Computed values

| crystal | system | theory | remark | ΔE, separated reactants → adsorbed products [eV] | energy of the separated products relative to the separated reactants [eV] |
|---|---|---|---|---|---|
| amorphous HfO2 with 6.7 OH per nm² | reaction O-[C3H9Si]* + Y(MeCp)3 → O-Y(MeCp)2* + [C3H9Si]MeCp (Y(MeCp)3 = tris(methylcyclopentadienyl)yttrium) at a full inhibitor layer of (dimethylamino)trimethylsilane (bound by SiMe3(NMe2) + H* → SiC3H9* + C2H7N; 2.5 per nm²), less one molecule per cell,, 1.19 nm² cell | rev-vdW-DF2//r²SCAN+rVV10 | not checked against measurements; one patch of a glass that a learned potential made | 0.35 | 0.96 |